Calculated properties

* full-Heusler Fe$_2$TiSi: mBJ calculated excess of the least direct gap over the band gap in mBJ 0.05 eV
* rhombohedral magnesium bismuth arsenide Mg$_6$Bi$_3$As (space group #148): mBJ calculated excess of the least direct gap over the band gap in mBJ 0.00 eV